DFT results

| Crystal | Space group | Functional | Remark | Mixing energy relative to Cu2ZnHfSe4 and Cu2ZnTiSe4 in the I-4 structure [meV per atom] |
|---|---|---|---|---|
| TiHfZn2Cu4Se8 | C2 | revTPSS | doubtful: it includes the strain energy of another functional's geometry | 0.216 |